First-principles data

α-quartz SiO2(0001) carrying 9.7 F per nm², simulation cell with a 1.44 nm² cross-section parallel to the surface; r2SCAN+rVV10; valence-band maximum (VBM) of the upper half-slab on the absolute vacuum scale -9.57 eV; LUMO level of the upper half of the slab relative to vacuum -2.05 eV
amorphous In-Ga-Zn oxide (In:Ga:Zn = 4:1:1), O atom (bonded to 2 In and 1 Ga at 1.80 to 2.31 Å), defect-free, quenched sample 6; r2SCAN with semicore states (remark: such values missed their lab check; a learned potential made the glass); ¹⁷O C_Q 2.08 MHz
amorphous ternary oxide containing gallium and zinc in a mole ratio of 5 to 1, Ga atom (bonded to 4 O; 3.73 Å from the defect) at an O vacancy with one H 2.0 Å away (charge -1; as H on metal; the missing O was bonded to 3 Ga; the metals nearest to the vacant site are Ga at 1.2 Å, Ga at 1.5 Å, Ga at 2.9 Å, Ga at 3.3 Å and Ga at 3.5 Å); HSE06 on r2SCAN geometries (remark: such values missed their lab check; a learned potential made the glass; metals trap two of the electrons; includes a lasting rearrangement of the glass; the sign means little, as η is near 1); quadrupole interaction constant C_Q of the ⁷¹Ga nucleus -8.5 MHz
amorphous ternary oxide containing indium and gallium in a mole ratio of 1 to 2, In atom (neighbours O at 2.05, 2.11, 2.13, 2.25 and 2.26 Å; nearest metal Ga at 3.01 Å; 5.11 Å from the defect) at an O vacancy with one H 3.7 Å away (charge 0; as H on metal; the missing O was bonded to 3 Ga; the metals nearest to the vacant site are Ga at 1.8 Å, Ga at 1.9 Å, In at 2.7 Å, Ga at 2.9 Å and Ga at 3.8 Å); HSE06 on r2SCAN geometries (remark: not checked against measurements; a learned potential made the glass; this method's Ga and In couplings were 30 to 70% too small in two measured radicals; the isotropic part lacks core polarization; this form is never the stable one in HSE06); isotropic part of the ¹¹⁵In hyperfine tensor 67.4 MHz; weakest principal hyperfine coupling to the indium-115 nucleus 66.0 MHz; ¹¹⁵In A-tensor principal value (middle by absolute value) 66.2 MHz; principal value of A(¹¹⁵In) with the largest magnitude 69.9 MHz
V_O–H complex near the a-HfO2/a-Al2O3 interface, distance from interface 1 into the amorphous HfO2: 1.9 Å; HISS (remark: one site in one model; not checked against measurements); H binding energy at fixed charge state q = +1 (free-atom reference, positive = bound) 3.84 eV; H binding energy at fixed charge state q = 0 (free-atom reference, positive = bound) 3.31 eV; H binding energy at fixed charge state q = -1 (free-atom reference, positive = bound) 3.65 eV; binding energy of H relative to a free H atom (positive if bound), Fermi level at the CBM of amorphous HfO2 2.36 eV
the gas-phase ion-pair formation e⁻ + SeH(NMe2) → SeH⁻ + NMe2⁺ (rearranged) + e⁻; ωB97M-V//ωB97X-D3(BJ) (remark: not checked against measurements); thermodynamic threshold energy at 0 K 5.65 eV
Si dangling bond (backed by two O and one Si) with added SH near the interface of SiO2 on Si(001) (model 2), distance from interface 1 into the amorphous SiO2: 0.9 Å; r²SCAN (remark: one site in one model; a nearby site is lower; a lower state of another sort isn't counted; the site was built around H, so may be tight; a lower structure may be missing; its depth differs with its charge; not checked against measurements); SH binding energy (positive = bound) vs. the free radical, charge state 0 before and after 3.51 eV
reaction Rh(C2H4)2(Cp)* → Rh(cyclo[CCHCHCHCH])(C2H4)2* + H* on Rh(100); harmonic transition-state theory on rev-vdW-DF2 (remark: this method missed its lab check on barriers; an adsorbate's ring lies on the surface, and has nearly left its metal; the barrier may be far too high, as the path may not begin at the reactant's lowest pose); log10(k_f/s⁻¹) at 200 °C 9.4; log10(k_f/s⁻¹) at 300 °C 9.9; log10(k_f/s⁻¹) at 400 °C 10.3; common logarithm of the rate constant of the back reaction in s⁻¹ per site, at 300 °C and unit coverages 3.2